Calculated properties

HSE06 on r2SCAN geometries predicts that an O atom (bonded to 1 Ga and 2 Zn; 2.73 Å from the defect) at an O vacancy holding two H (charge +2; as one H on metal and a hydroxyl; the missing O was bonded to 4 Zn; nearest metals Zn at 2.0 Å, Zn at 2.3 Å, Zn at 2.3 Å, Zn at 2.3 Å and Zn at 3.5 Å) in amorphous In-Ga-Zn oxide (In:Ga:Zn = 1:1:4) (remark: such values missed their lab check; a learned potential made the glass) has a ¹⁷O quadrupolar coupling constant C_Q of 4.91 MHz.